Calculations on trigonal Tl₂SeO₃ (thallium(I) selenite) (P3̄) with r2SCAN+rVV10 yield a total magnetic moment per atom of 0.00 μB/atom. Calculations on EuPt4B (P6/mmm) with r²SCAN yield a ρ of 15.83 g/cm^3, an energy relative to the most stable decomposition products of -2 meV per atom, a cohesive energy of 5.95 eV per atom and a density of states at the Fermi energy of 0.98 per eV per atom. Calculations on orthorhombic K₃BC₂N₂ (Imm2) with r2SCAN, of the electrons alone, at long wavelengths yield a birefringence magnitude of 0.490 and an index of refraction (n) of 1.869. Calculations on tetragonal ZrMo₄Tc₄ (I4/mmm) with r²SCAN yield a ρ of 10.23 g/cm^3, an energy relative to the most stable decomposition products of 118 meV per atom, a cohesive energy of 5.93 eV per atom and a density of states at the Fermi energy of 0.70 per eV per atom. With r²SCAN, we obtain for rhombohedral AuScTe (R3̄m) a total magnetic moment per atom of 0.00 μB/atom. With HSE06, we obtain for orthorhombic K₂NaAs (Cmcm) an enthalpy of formation of -0.37 eV per atom. With scattering in proportion to the density of states in r2SCAN with spin-orbit coupling, we obtain for marcasite FeS2 (Pnnm) (temperature: 600, doping: 21) an n-type Seebeck coefficient S (n = 10²¹ cm⁻³, T = 600 K, τ⁻¹ ∝ DOS) of -178 μV K⁻¹ and a Seebeck coefficient α with DOS-proportional scattering at a p-type doping level of 10²¹ cm⁻³ and 600 K of 77 μV K⁻¹. With r2SCAN+rVV10, we obtain for tetragonal MgGa₂Te₄ (I4̄2m) a ρ of 5.05 g/cm^3, an energy relative to the most stable decomposition products of 19 meV per atom and a cohesive energy of 3.11 eV per atom. With r2SCAN+rVV10, we obtain for Tl3(SO4)F (P-43m) an atomic volume of 18.8 Å^3/atom. With r2SCAN, of the electrons alone, at long wavelengths, we obtain for LuNbO4 (P2/c) an index of refraction (n) of 2.167 and a birefringence magnitude of 0.077. Calculations on L21 Fe₂VGa with r²SCAN yield a maximum on-site magnetic moment of 2.19 μB, a μ_0M_s of 0.00 T, an absolute spin polarisation at the Fermi level of 0.0 % and an energy advantage of parallel spin alignment over the best alternative arrangement of -70 meV per magnetic atom. With r²SCAN, we obtain for hexagonal BaAgPb (P6̄m2) an atomic volume of 32.1 Å^3/atom. With r²SCAN, we obtain for tetragonal ZnBe₃Se₄ (I4̄2m) a ρ of 4.59 g/cm^3, an energy relative to the most stable decomposition products of 15 meV per atom and a cohesive energy of 3.77 eV per atom. Calculations on rhombohedral LiCrSe₂ (R3̄m) with HSE06 yield a calculated VBM–CBM gap of 1.57 eV. With r2SCAN+rVV10, we obtain for Zn2Al3Sb3Se2 (Imm2) an enthalpy of formation of -0.45 eV per atom. With r²SCAN, we obtain for monoclinic Tl₂PbZrS₄ (C2/c) an electron effective mass for density of states calculations of 0.37 m₀, an electron effective mass in the lightest direction of 0.27 m₀, an effective electron mass mn* in the direction of largest mass of 0.50 m₀, an interband spacing to the next-higher band at the electron band edge of 0.61 eV, a m*_DOS,h of 0.44 m₀ and a lowest hole effective mass in any crystal direction of 0.26 m₀. With r²SCAN, we obtain for D022 niobium trialuminide an enthalpy of formation of -0.48 eV per atom. With r2SCAN+rVV10, we obtain for trigonal In₃SbTe₂ (IST) (P3̄m1) an atomic volume of 28.8 Å^3/atom. With r²SCAN, we obtain for tetragonal Mg₂B₂₄C (P4̄n2) an enthalpy of formation of -0.16 eV per atom. With HSE06, we obtain for trigonal K₂Pb₂Ge₂O₇ (P3̄) a calculated smallest direct gap of 4.38 eV. Calculations on cubic Mo₄C₂H (Fd3̄m) with r²SCAN yield an enthalpy of formation of -0.07 eV per atom. Calculations on NbB2 (R-3m) with PBEsol, fully quasi-harmonic yield a mean linear thermal expansion coefficient at room temperature (full QHA, PBEsol) of 4.8 ppm/K. Experimentally, NbB2 (P6/mmm) has a linear thermal expansion coefficient of 8 10⁻⁶/K (300 to 1300 K). With PBEsol, we obtain for tetragonal Pd₂CuH₂ (I4/mmm) an enthalpy of formation of -0.15 eV per atom. Calculations on hexagonal CaAuAs (P6₃/mmc) (temperature: 300) with a constant relaxation time in r2SCAN with spin-orbit coupling yield an intrinsic (undoped) thermoelectric power at room temperature of 29 μV K⁻¹. With isotropic Eliashberg theory in r2SCAN, we obtain for CrB-type HfPt a superconducting Tc within the isotropic approximation to Eliashberg theory of 0.0 K. With r²SCAN, we obtain for Pb2HgBr6 (P-1) a CBM effective mass of 1.41 m₀. With r2SCAN+rVV10, we obtain for monoclinic LiY₃SiSe₆S (P2₁) a piezoelectric coefficient e33 along the direction of its maximum of 1.51 C/m2, a d33,max of 47.1 pC/N, a highest longitudinal piezoelectric g constant of 207.6 mV m/N, a largest shear component of the piezoelectric tensor dij of 52.1 pC/N, a hydrostatic piezoelectric charge coefficient of 9.4 pC/N and a maximum thickness-mode coupling k_t² for longitudinal bulk acoustic waves of 17.9 %. Calculations on PtPb (P63/mmc) with phonons alone in PBEsol, at 300 K yield an electronic mean free path ℓ at room temperature of 7.4 nm. With r²SCAN, we obtain for orthorhombic Hf₃RhN (Cmcm) a r.m.s. velocity on the Fermi surface of 3.57 10⁵ m/s. With LDA, we obtain for cubic lithium sulphide a TDDFT absorption depth at 30.4 nm of 664.4 nm, a TDDFT absorption depth at 58.4 nm of 29.5 nm, a reflectivity at 30.4 nm (TDDFT) of 0.08 %, a reflectivity at 58.4 nm (TDDFT) of 5.1 % and an optical penetration depth at 30.4 nm divided by that at 58.4 nm of 22.5. Calculations on orthorhombic LiBaInAs₂ (Cccm) with HSE06 yield an enthalpy of formation of -0.86 eV per atom. With PBE, we obtain for cubic LuTcMnAl (F4̄3m) a maximum on-site magnetic moment of 3.15 μB, a μ_0M_s of 0.00 T, an absolute spin polarisation at the Fermi level of 0.0 % and an energy advantage of parallel spin alignment over the best alternative arrangement of -33 meV per magnetic atom.